## normal Ge-Ge bond close to the Ge(001)/GeO2 interface in model 2, 0.0 Å into the Ge from interface 1, total charge 0, reaction: Ge-Ge + HF → Ge-F + H-Ge
r2SCAN results
remark: one path at one site in one model; may include a change elsewhere in the stack; the products have a lower arrangement; only H's modes are counted; not checked against measurements
ZPE correction to Ea,fwd with ordinary hydrogen (protium): -0.166 eV
zero-point vibrational energy (ZPVE) correction to the forward barrier height, deuterium case: -0.118 eV
ZPE(transition state) − ZPE(final state) for hydrogen: -0.101 eV
ΔE_ZPE,rev (D): -0.072 eV
ZPE(final state) − ZPE(initial state), H isotope: -0.065 eV
ΔZPE of reaction for D: -0.046 eV